Simulation summary

| compound | case | theory | remark | s-electron gain inside the atomic sphere vs. the same atom with no defect |
|---|---|---|---|---|
| a-InGaO (In:Ga = 2:1) | In atom (with a share of the trapped electrons; neighbours O at 2.18, 2.20, 2.23 and 2.27 Å; nearest metal Ga at 2.64 Å; 2.55 Å from the defect) at interstitial H (charge -1; as a hydroxyl; nearest metals In at 2.6 Å, In at 2.8 Å, In at 2.8 Å, In at 2.8 Å and Ga at 2.8 Å) | r²SCAN | a learned potential made the glass; metals trap two of the electrons, and in HSE06 such forms are almost never as stable as charge +1; includes a lasting rearrangement of the glass | 0.14 |
| a-InZnO (In:Zn = 2:1) | In atom (with a share of the trapped electrons; neighbours O at 2.14, 2.23 and 2.45 Å; H at 1.97 Å; nearest metal In at 3.24 Å; 1.52 Å from the defect) at an O vacancy with one H 3.1 Å away (charge -1; as H on metal; the missing O was bonded to 3 In; the metals nearest to the vacant site are In at 1.5 Å, In at 2.1 Å, In at 2.4 Å, Zn at 2.4 Å and In at 3.6 Å) | r²SCAN | a learned potential made the glass; it may ionize in a larger cell; metals trap two of the electrons, and in HSE06 such forms are almost never as stable as charge +1; includes a lasting rearrangement of the glass | 0.14 |